DFT results

* Zr5AsPTe4 (R3m), (0001) biaxial strain, ε = +1%: PBE+D3(BJ) density of states within about 0.4 eV of the Fermi level 0.350 states/eV per atom, energy relative to the unstrained cell 1.917 meV/atom, mean in-plane stress, positive in tension 1.329 GPa
* VHf2C3 (C2/m), +2% [010] uniaxial strain: GGA-PBE density of states within about 0.4 eV of the Fermi level 0.384 states/eV per atom, energy relative to the unstrained cell 5.982 meV/atom, uniaxial stress, positive in tension 8.214 GPa
* AlZr3C2 MAX phase: GGA-PBE density of states within about 0.4 eV of the Fermi level 0.298 states/eV per atom
* Co6Pd (P-3m1): WC density of states within about 0.4 eV of the Fermi level 0.937 states/eV per atom, spin polarisation near the Fermi level -52.65 %, largest spin moment on one atom 1.724 μB